First-principles data

Ni<sub>3</sub>MgCa<sub>2</sub>Ge<sub>4</sub> (space group P-4m2); DFT-r2SCAN; V/N 17.3 Å^3/atom
AlPt<sub>2</sub>CaGe (space group P4/nmm); DFT-r2SCAN; V/N 18.5 Å^3/atom
SrMgAmRuO6 (space group Pc); DFT-r2SCAN; V/N 12.0 Å^3/atom
Cs2LiVCl6 (space group P-3m1); r2SCAN+U+rVV10; V/N 26.4 Å^3/atom
KSbBr<sub>4</sub> (space group C2/c); r2SCAN+rVV10; V/N 37.4 Å^3/atom
AuSbS<sub>2</sub> (space group C2/c); r2SCAN+rVV10; V/N 25.0 Å^3/atom
Ba3MgUS6 (space group R-3c); r2SCAN+rVV10; V/N 26.1 Å^3/atom
ThMgRb<sub>2</sub>Se<sub>4</sub> (space group P2/m); r2SCAN+rVV10; V/N 30.2 Å^3/atom
ZnAuPd<sub>2</sub>Sc<sub>4</sub> (space group R-3m); DFT-r2SCAN; V/N 18.4 Å^3/atom
Mo<sub>2</sub>NbTi (space group P4/mmm); DFT-r2SCAN; V/N 16.2 Å^3/atom
tetragonal DyNi₂Si₂ (space group I4/mmm, no. 139); DFT-r2SCAN; V/N 14.7 Å^3/atom
CoGaRhO4 (space group P4122); r2SCAN+U; V/N 10.6 Å^3/atom
Sn<sub>2</sub>WTi<sub>8</sub> (space group Immm); DFT-r2SCAN; V/N 18.1 Å^3/atom
Zr<sub>2</sub>LiNa<sub>3</sub>S<sub>6</sub> (space group C2/m); DFT-r2SCAN; V/N 20.3 Å^3/atom
SnK<sub>2</sub>Cl<sub>4</sub>F<sub>2</sub> (space group C2/m); r2SCAN+rVV10; V/N 23.7 Å^3/atom
InLa<sub>2</sub>Si (space group Amm2); DFT-r2SCAN; V/N 29.6 Å^3/atom